## O vacancy with added H near the amorphous La₂O₃/amorphous SiO₂ interface, 0.3 Å into the amorphous SiO2 from interface 1
HSE06 results
remark: one site in one model; this method missed its lab check
one third of the trace of the 139La hyperfine tensor A, atom with the most spin, charge state 0: 560.0 MHz